With DFT-r2SCAN, we obtain for a Li substitutional on Cd (site 1 of 3) in Cd$_{3}$SbBr$_{3}$ (space group Pm, no. 6) (1 in 12) a cell parameter a of 7.594 Å, a b-axis lattice constant of 4.389 Å, a length of lattice vector c of 7.849 Å, an average distance from the dopant site to its 4 nearest neighbors of 2.647 Å and a change in average atomic volume of -0.793 %.
With DFT-r2SCAN, we obtain for a neutral Mn vacancy in Mn$_{2}$FeB$_{2}$ (manganese iron boride) (space group P4/mbm, no. 127) (40-atom cell, from the pure elements) a formation energy of 3.1 eV.
Calculations on an In substitutional on Al in LaRhAl$_{4}$Si$_{2}$ (lanthanum rhodium aluminum silicide) (space group P4/mmm, no. 123) (1 in 16) with DFT-PBEsol yield a density of states N(E) averaged over approximately E$_{F}$ ± 0.4 eV of 0.323 states/eV per atom.
Calculations on the (110) face of Hf-Zr-Ga compound HfZrGa$_{2}$ (space group I4$_{1}$md, no. 109) (5.4 Å film) with DFT-HSE06 yield a workfunction of 4.8 eV.
With DFT-r2SCAN, we obtain for the (001) face of TaNbGe (tantalum niobium germanide) (space group Pnma, no. 62) (16.9 Å film) a γ$_{surf}$ of 2.3 J/m².
Calculations on lanthanum orthoantimonate (001) (space group C2/c, no. 15) (6.1 Å film) with SevenNet-0 (machine-learned potential) yield a γ$_{surf}$ of 0.9 J/m².
Calculations on the (11-20) surface of Ga3BN2P2 (space group P3m1) (5.0 Å film) with DFT-r2SCAN yield an electron affinity (EA) of 4.3 eV.
With PBEsol+DMFT, we obtain for a neutral Ti vacancy in Ti-Nb-Ga compound TiNb$_{2}$Ga$_{4}$ (space group I4/mmm, no. 139) (28-atom cell) a maximum PM-phase persistent d-shell moment of 0.255 μB and a largest equal-time local magnetic moment of any d shell of 1.739 μB.
With DFT-HSE06, we obtain for neutral interstitial B in Zr-Co-Cu compound ZrCoCu$_{2}$ (space group I4/mmm, no. 139) (36-atom cell) a density of states N(E) averaged over approximately E$_{F}$ ± 0.4 eV of 0.311 states/eV per atom.
Calculations on a Mo substitutional on Ta in Hf-Ta-Ag compound HfTaAg (space group P4/nmm, no. 129) (1 in 8) with TM yield a density of states N(E) averaged over approximately E$_{F}$ ± 0.4 eV of 0.795 states/eV per atom.
With DFT-r2SCAN, we obtain for the (101) surface of BaSr2Fe2O6 (space group I4/mmm) (3.8 Å film) (remark: not the ground state) a magnetic moment per atom of 0.9 μB/atom.
With DFT (LDA), we obtain for a film, in (110) orientation, of Sc-Pt-In compound ScPt$_{2}$In (about 7 Å thick, with Cd for the outermost In) a density of states N(E) averaged over approximately E$_{F}$ ± 0.2 eV of 0.420 states/eV per atom.